Crystal, Space group, Method, Absorption of a small sphere in water (400 to 700 nm) [μm²/μm³], Absorption of a small sphere in water (700 to 1350 nm) [μm²/μm³]
Cu1 Pd2 Y2, #12, r2SCAN, 20, 6.3
Au9 Ca3 Pd2, #71, r2SCAN, 22, 6.6